Task: estimate the rev-vdW-DF2 result for the reaction Ru(tmm)(CO)3* → Ru(CO)3* + tmm* on Al-terminated RuAl(100) precovered with 5.0 C2H5 per nm² (1.61 nm² cell, tmm: trimethylenemethane) (remark: DFT didn't follow the whole path).
Answer: TS Ru···C distance (bond cleavage) 2.22 Å, ν_imag of the transition state (magnitude, slab frozen) 52 cm-1, Bader charge on the adsorbate in the transition state (net) -1.76 e and zero-point vibrational energy correction to the forward reaction barrier -0.05 eV

Q: What does rev-vdW-DF2 give for the reaction Ru(PhEt)(chd)* → Ru(PhEt)* + chd* on Ru(10-15) precovered with 1.2 PhEt per nm² (1.69 nm² cell, PhEt: ethylbenzene, chd: 1,3-cyclohexadiene) (remark: close to its periodic image, so may depend on the cell's size)?
A: The TS Ru···C distance (bond cleavage) is 2.40 Å, the ν_imag of the transition state (magnitude, slab frozen) is 51 cm-1, the Bader charge on the adsorbate in the transition state (net) is -0.92 e and the zero-point vibrational energy correction to the forward reaction barrier is 0.01 eV.